DFT results

Compound & Space group & Theory & Result \\
\hline
InO6TeTl & Cmmm & hybrid DFT (HSE06) & theoretical smallest valence-to-conduction band separation at the same k-point 1.37 eV; theoretical Eg (with SOC) 1.32 eV \\
GaSbSe2Si & P6_3mc & hybrid DFT (HSE06) & theoretical smallest valence-to-conduction band separation at the same k-point 1.35 eV \\
CaO6Ta2 & Pbcn & hybrid DFT (HSE06) & theoretical smallest valence-to-conduction band separation at the same k-point 6.08 eV \\
CdGeO6Te & P312 & hybrid DFT (HSE06) & theoretical smallest valence-to-conduction band separation at the same k-point 4.25 eV \\